DFT results

compound; symmetry; case; functional; theoretical band-gap energy [eV]
cubic CsPbBr3; -; -; vdW-DF-cx; 1.6
orthorhombic Pt2AgCu5; Cmmm; (010)-plane biaxial strain: +1.5%; GGA-PBE; 0.0